DFT results

## ordered CdS0.1Se0.1Te0.8 (space group C2/m, monoclinic)
hybrid DFT (HSE06) results
computed E_gap: 0.00 eV

## spinel germanium(IV) nitride, under biaxial strain of -2.4% in the (110) plane
DFT (r2SCAN) results
volume: 9.6 Å³ per atom

## CoH6KZn (space group P312, trigonal)
DFT-PBEsol results
volume: 10.5 Å³ per atom

## O3PbRu (space group Pnma, orthorhombic), under 2 GPa
DFT-PBEsol results
unit-cell edge length a: 5.529 Å
unit cell dimension b: 7.687 Å
lattice parameter c: 5.623 Å
density: 9.902 g/cm^3
mean distance to the closest neighbouring atom: 2.081 Å
d_min(Pb–first shell): 2.477 Å

## ordered NaAl0.5Ga0.5Te2 (space group Pc, monoclinic)
PET-OMat-S (machine-learned potential) results
min. optical phonon freq. at Γ (imag. as negative): 25.56 cm-1

## Sc5Pb4 (space group C2/m)
GAM results
density of states within about 0.2 eV of the Fermi energy: 0.886 states/eV per atom

## AuInS2 (space group P42/m, tetragonal)
PET-OMat-S (machine-learned potential) results
min. optical phonon freq. at Γ (imag. as negative): 44.55 cm-1

## MnAu (space group P4/mmm), on the lattice of MnPd
r2SCAN+rVV10 results
net spin moment: 0.00 μB per atom

## K2Li2O4Rh (space group C2/m, monoclinic)
DFT-PBEsol results
formation energy from the elements: -1.45 eV per atom

## ordered Cd0.5Hg0.5Se (space group I-42d, tetragonal)
DFT-PBEsol results
unit-cell edge length a: 6.115 Å
lattice parameter c: 12.25 Å
density: 6.829 g/cm^3
mean distance to the closest neighbouring atom: 2.644 Å

## Ag4Au2Mn2Pd3 (space group C2/m, monoclinic), antiferromagnetic order between adjacent (001) planes
DFT-PBEsol results
net spin moment: 0.00 μB per atom

## Sr2SiGeH12 (space group R-3m), -1.2% biaxial strain in the (0001) plane
MACE-MPA-0+D3(BJ) (machine-learned potential) results
volume: 10.1 Å³ per atom

## Ta3NbO10 (space group P1), +3% uniaxial strain along [100]
DFT (LDA) results
computed E_gap: 2.75 eV

## CH7N7O4 (space group Pc, monoclinic), under biaxial strain of +2.4% in the (001) plane
r2SCAN+D4 results
remark: doubtful
reciprocal of the direction-averaged inverse hole effective mass: 4.912 m₀

## C2NbSi (space group R3m, rhombohedral), keeping the TiSiC2 lattice
r2SCAN-L results
density of states within about 0.2 eV of the Fermi energy: 0.435 states/eV per atom
mean Fermi speed: 3.393 10⁵ m/s

## F5MnMo (space group C2/c, monoclinic)
vdW-DF-C09 results
remark: doubtful: it includes the strain energy of another functional's geometry
formation energy from the elements: -2.40 eV per atom

## Mg3HfAu4 (space group P4/mmm)
DFT-PBEsol results
formation energy from the elements: -0.57 eV per atom

## Ag3Hf5 (space group P4/mmm, tetragonal)
DFT (r2SCAN) results
formation energy from the elements: -0.05 eV per atom

## ordered Mg0.125Cd0.5Zn0.375S (space group P3m1, trigonal), uniaxial strain ε = +0.8% along [0001]
DFT-PBEsol results
volume: 22.4 Å³ per atom

## C6Cl4S4 (space group P21/c, monoclinic)
rVV10 results
electron band mass: 1.51 m₀

## MgSb2Sn2 (space group R-3m, rhombohedral), keeping the MgSn2As2 lattice
r2SCAN+D3(BJ) results
density of states within about 0.2 eV of the Fermi energy: 0.250 states/eV per atom

## Cl6Mo (space group P-31m, trigonal), under 2 GPa
mBJ results
computed E_gap: 1.36 eV

## Ge4HfPd6 (space group P-6m2, hexagonal)
vdW-DF2 results
computed E_gap: 0.00 eV

## RuCo2NiAl2 (space group P3m1)
HSE03 results
net spin moment: 0.49 μB per atom